Simulation summary

Sc₅Ni₄Si₆ in No. 71
functional: r²SCAN
bulk modulus K: 133 GPa

La₂Cu₂O₂SeS in No. 99
functional: r²SCAN
bulk modulus K: 86 GPa

BaIn₃ in No. 194
functional: r²SCAN
bulk modulus K: 30 GPa

MgZr₃As₄ in No. 65
functional: r²SCAN
bulk modulus K: 107 GPa